Crystal & Case & Theory & Remark & Surface stress f along the 6.08 Å cell axis (f > 0 for tension) [N/m] & Surface stress ⊥ 6.08 Å cell edge (+ tensile, − compressive) [N/m] & Absolute shear surface stress along the 6.08 Å lattice vector [N/m] \\
\hline
β-Ga$_2$O$_3$(100) slab in vacuum (6 cation layers, bulk space group C2/m) & indexed on a 12.2 × 3.0 × 5.8 Å cell, 2×1 cell, with 1 × (3 O replaced by 2 N) on each face per 35 Å² cell & r2SCAN+rVV10 & not checked against measurements & 0.60 & -2.46 & 0.00 \\